First-principles data

* CN$_3$Nb$_2$Ru$_2$ [#10]: DFT-PBEsol theoretical energy band gap 0.00 eV
* GeS$_2$ [#43], shear strain of +1.5% between the [001] and [010] directions: DFT-HSE06 theoretical energy band gap 3.66 eV; vs experimental value: unstrained GeS2 (amorphous): optical gap = 3.07 eV (298 K, Tauc gap)
* Cr3Si-type Mo$_3$Sn, biaxial ε$_∥$ = -1%, (001) plane: r2SCAN+D3(BJ) theoretical energy band gap 0.00 eV
* Cd$_6$SeTe$_5$ [#8], biaxial ε$_∥$ = +1.5%, (010) plane: DFT-HSE06 theoretical energy band gap 1.22 eV
* PbSeSr$_4$Te$_4$ [#8]: DFT-HSE06 theoretical energy band gap 2.38 eV
* CuHfPd [#107]: optPBE-vdW theoretical energy band gap 0.00 eV
* Cd3BeS2Te2 [P3m1], at 6 GPa: DFT-r2SCAN theoretical energy band gap 0.58 eV
* ordered In$_{0.75}$Ga$_{0.25}$P$_{0.5}$Sb$_{0.5}$ [#8]: HSEsol theoretical energy band gap 0.24 eV